Calculated properties

Compound & Symmetry & System & Theory & Remark & Result \\
\hline
additional molybdenum atom in the amorphous MgSiO3 matrix & - & charge +1, mean over cells & DD-PBE0 on r2SCAN geometries & not checked against measurements; a learned potential made the glass; an electronic state is unsure & barrier to diffuse 10 Å from its lowest-energy site 2.91 eV \\
hydroxylated wurtzite ZnO(0001), with 5.6 bridging OH per nm² & - & surface Zn atom (bonded to 3 O, and to N of the adsorbate; 1.2 Å below the adsorbate-free surface's top heavy atom; one of 2 alike) beside the adsorbed product of the step O-H* + Sn(tBu)(NMe2)3 → O-Sn(tBu)(NMe2)2* + HNMe2, coverage 0.92 per nm² & r2SCAN ΔSCF on r2SCAN+rVV10 geometries & its lab check passed, but had no case like this; the slab has an unscreened polarization field; the slab's own field lowers the top's lines by roughly 0.2 eV against the substrate's; its calibration, in a metal, may not carry over; the product may have lower forms & Zn 2p3/2 core-level binding energy (CLBE, from the surface's pre-adsorption vacuum level, aligned to one measured peak) 1024.16 eV \\
loss of H⁺ from the neutral complex [Au(C3H3O4)(H2O)] to give [Au(C3H3O4)(OH)]⁻ in water & - & ligand, in any protonation state: malonate & PBE0-D3(BJ)/SMD//B3LYP-D4 with no outer waters and a literature proton hydration energy & the same calculation in ωB97M-V/SMD missed its lab check; the method's mean absolute error on like measurements is 4.1 log units & negative base-10 logarithm of the acid dissociation constant at 25 °C 5.1 \\
acetylacetone (enol) adsorbed on graphite(0001) & - & coverage 0.77 per nm², intact & rev-vdW-DF2//r2SCAN+rVV10 & - & adsorbate binding energy Eb (more negative = stronger binding) -0.57 eV \\
inward N diffusion at Mo(100) & - & the most weakly bound atom of an adsorbed layer of 5.0 N atoms/nm² (4 per cell), with the others left on the surface, from its most stable site on the surface to that up to 2.15 Å deep & rev-vdW-DF2 + harmonic transition-state theory & not checked against measurements & log₁₀ rate constant (s⁻¹) at 200 °C -13.5; log₁₀ rate constant (s⁻¹) at 300 °C -8.9; log₁₀ rate constant (s⁻¹) at 400 °C -5.7 \\
a-Ga-Zn-O (cation ratio Ga:Zn = 2:1) & - & Ga atom (neighbours O at 1.85, 1.88, 1.89 and 1.89 Å; nearest metal Ga at 2.98 Å), defect-free, quenched sample 6 & LAK ΔSCF on r2SCAN geometries & not checked against measurements; a learned potential made the glass & Ga 2p XPS binding energy shift vs. the mean over Ga atoms in the defect-free film 0.17 eV \\
single Cu adatom on O-covered Rh(111) (θ_O = 0.25 ML) & - & - & transition-state theory on PBEsol & not checked against measurements; the search for paths was incomplete; the added element's arrangement is assumed; the prefactor is assumed, and may be tenfold off & k_hop per path along the easiest direction (T = 25 °C) 26000 s⁻¹; k_hop per path along the easiest direction (T = 100 °C) 1.6e+06 s⁻¹; k_hop per path along the easiest direction (T = 250 °C) 1.8e+08 s⁻¹; k_hop per path along the easiest direction (T = 400 °C) 2.7e+09 s⁻¹ \\
aluminum nitride & - & W at the Al position (W(Al)), charge 0, spin 3/2, about Cs symmetry, nucleus: Al with 4 N at 1.87 to 1.90 Å, 3.18 Å from the atom with the most spin, mean of 2 alike & PBEsol on HSE06 geometries & the ground state is unsure; the isotropic part lacks core polarization & isotropic component of the aluminum-27 hyperfine interaction 14.8 MHz; ²⁷Al dipolar hyperfine coupling b (A∥ = a_iso + 2b) 0.91 MHz \\
wurtzite Zn0.67Mg0.33O:Si with 4.17% cation-site substitution and 4.17% of cation sites vacant for charge compensation & - & stress-free, one quasi-random Zn28Mg16Si2O48 cell, single domain & HSE06 & not checked against measurements & piezoelectric coefficient e33 1.29 C m⁻²; piezoelectric coefficient e31 -0.50 C m⁻²; piezoelectric coefficient e15 -0.38 C m⁻²; effective e31 of a clamped film -1.15 C m⁻² \\
rutile tin dioxide & No. 136 & N–Zn defect pair (N(O)–Zn(Sn)), charge +2, spin 1/2, about C1 symmetry, nucleus: Sn with 6 O at 2.02 to 2.14 Å, 3.18 Å from the atom with the most spin & PBEsol on HSE06 geometries & the isotropic part lacks core polarization & a_iso(¹¹⁹Sn) 50.7 MHz; anisotropic ¹¹⁹Sn hyperfine coupling constant b (A∥ = a + 2b) 1.72 MHz \\
rhodium silicide & No. 62 & S trapped at a vacancy of Rh & r2SCAN & not checked against measurements & log₁₀(N_vac/N_host) for a trapped S fraction of 0.5 at T = 100 °C -46.2; log₁₀(N_vac/N_host) for a trapped S fraction of 0.5 at T = 400 °C -26.0; log₁₀(N_vac/N_host) for a trapped S fraction of 0.5 at T = 800 °C -16.6 \\
GaAlAs2 (P-4m2) with O on 6.25% of the As sites (1.4×10²¹ cm⁻³) & - & ordered alloy, periodic array of neutral dopants, at the undoped r2SCAN lattice, site symmetry mm2, no spin-orbit coupling & TASK on r2SCAN geometries & not checked against measurements; another form is close in energy, and other methods may prefer it & theoretical mean energy of the 2nd-lowest spin-majority impurity band within the band gap above the VB edge 1.76 eV; theoretical onset of the second-lowest majority-spin impurity band in the band gap above the VBM 1.58 eV; theoretical upper edge of the second-lowest majority-spin in-gap impurity band relative to the VBM 1.99 eV; occupation of the second-lowest majority-spin in-gap impurity band 0.0 %; percentage of the second-lowest majority-spin gap impurity band residing on the O atom 3 %; 2nd-lowest majority-spin in-gap IB weight on O's neighbors 49 % \\
a-In-Zn-O (cation ratio In:Zn = 1:2) & - & O atom (bonded to 1 In and 3 Zn; 3.34 Å from the defect) at an O vacancy (charge 0; the missing O was bonded to 1 In and 3 Zn; nearest metals Zn at 1.5 Å, Zn at 1.7 Å, Zn at 1.8 Å, In at 2.8 Å and In at 2.9 Å) & r2SCAN & such values missed their lab check; a learned potential made the glass & C_Q (e²qQ/h) of ¹⁷O -2.14 MHz; asymmetry ηQ of the quadrupole coupling tensor 0.48 \\
amorphous oxide with a metal composition of In:Ga:Zn = 2:1:3 & - & O atom (neighbours Zn at 1.90 Å (which has 4 O), Zn at 1.97 Å (4 O), Zn at 1.99 Å (4 O), In at 2.17 Å (5 O); 2.78 Å from the defect) at an O vacancy holding one H (charge -1; as H on metal; the missing O was bonded to 1 In, 1 Ga and 1 Zn; nearest metals Zn at 1.7 Å, Ga at 1.7 Å, In at 2.3 Å, In at 2.8 Å and Zn at 3.2 Å) & r2SCAN & such values missed their lab check; a learned potential made the glass; it may ionize in a larger cell; metals trap two of the electrons, and in HSE06 such forms are almost never as stable as charge +1; the sign means little, as η is near 1 & C_Q (e²qQ/h) of ¹⁷O 1.79 MHz; asymmetry ηQ of the quadrupole coupling tensor 0.96 \\
alpha-Al2O3 & R-3c & Ru on Al's site, charge +1, spin 1, about C1 symmetry, nucleus: Ru with 6 O at 1.93 to 1.99 Å, part of the defect and with the most spin & r2SCAN on HSE06 geometries & not checked against measurements & e²Qq/h for ¹⁰¹Ru 233 MHz \\
tantalum hemicarbide & No. 164 & interstitial Zn diffusion & optB86b-vdW on r2SCAN geometries & not checked against measurements & in-plane migration barrier, (001) plane 3.57 eV; upper limit on the migration energy for diffusion in all three dimensions 4.29 eV; highest saddle-point energy along the Zn diffusion path relative to bulk Zn 8.18 eV \\